r2SCAN+U+rVV10 run on CuBrCl (space group Cm) finished: heat of formation = -0.60 eV/atom
DFT-r2SCAN run on La3IrGa3 (space group C2/m) finished: heat of formation = -0.74 eV/atom
DFT-r2SCAN run on Cu5Pt6Pd (space group P2/m) finished: heat of formation = -0.13 eV/atom
r2SCAN+rVV10 run on ZnTl4Br6 (space group P4/mnc) finished: heat of formation = -0.96 eV/atom
r2SCAN+rVV10 run on InNdCaBr6 (space group P-31c) finished: heat of formation = -1.85 eV/atom
r2SCAN+rVV10 run on SnRbCsS3 (space group C2/m) finished: heat of formation = -1.14 eV/atom
DFT-r2SCAN run on Au3AgY2 (space group P4mm) finished: heat of formation = -0.79 eV/atom
DFT-r2SCAN run on LaPtAu (space group Pmma) finished: heat of formation = -1.02 eV/atom
DFT-r2SCAN run on NpCe2Li3S6 (space group C2/m) finished: heat of formation = -2.00 eV/atom
DFT-r2SCAN run on Ni15MnV4 (space group P4/mmm) finished: heat of formation = -0.18 eV/atom
DFT-r2SCAN run on Ag3GeF8 (space group C222) finished: heat of formation = -1.81 eV/atom
DFT-r2SCAN run on Tb2PmLi3Se6 (space group C2/m) finished: heat of formation = -1.95 eV/atom
r2SCAN+rVV10 run on Rb5CuP2 (space group R-3m) finished: heat of formation = -0.36 eV/atom
DFT-r2SCAN run on Na2Ag2NpS4 (space group C2/m) finished: heat of formation = -1.17 eV/atom
DFT-r2SCAN run on TiZn (space group Pmma) finished: heat of formation = -0.24 eV/atom
DFT-r2SCAN run on half-Heusler SnAlLi finished: heat of formation = -0.20 eV/atom
r2SCAN+U run on CoCdBi2O6 (space group P1) finished: heat of formation = -1.22 eV/atom
DFT-r2SCAN run on NiY2 (space group Pnma) finished: heat of formation = -0.24 eV/atom
DFT-r2SCAN run on Nd2Pd2O7 (space group Fd-3m) finished: heat of formation = -2.02 eV/atom
DFT-r2SCAN run on ordered Hf0.5Zr0.5Si (space group P2_1/m) finished: heat of formation = -0.92 eV/atom
DFT-r2SCAN run on InAg5 (space group P-62m) finished: heat of formation = -0.04 eV/atom
DFT-r2SCAN run on BaAgF5 (space group C2/c) finished: heat of formation = -2.48 eV/atom
DFT-r2SCAN run on AlIn2La3 (space group P-3m1) finished: heat of formation = -0.55 eV/atom
DFT-r2SCAN run on Al4CdPd5 (space group P4/mmm) finished: heat of formation = -0.83 eV/atom
DFT-r2SCAN run on Co5Fe (space group P-3m1) finished: heat of formation = -0.07 eV/atom
r2SCAN+U run on HfNiZnO4 (space group Imma) finished: heat of formation = -2.45 eV/atom
r2SCAN+U run on VTlF4 (space group P2_1/m) finished: heat of formation = -2.81 eV/atom
r2SCAN+U+rVV10 run on Al2TiBr8 (space group C2/c) finished: heat of formation = -1.31 eV/atom
r2SCAN+U run on Fe2Sr2O5 (space group Fmmm) finished: heat of formation = -2.39 eV/atom [experiment: Fe2Sr2O5 (Ima2): formation enthalpy = -509.6 kcal/mol (298 K)]
r2SCAN+U run on UBrF2 (space group Cmcm) finished: heat of formation = -3.28 eV/atom
r2SCAN+rVV10 run on BiSr3N (space group Pm-3m) finished: heat of formation = -1.11 eV/atom
r2SCAN+rVV10 run on Sn3La8Te4S (space group R-3m) finished: heat of formation = -1.60 eV/atom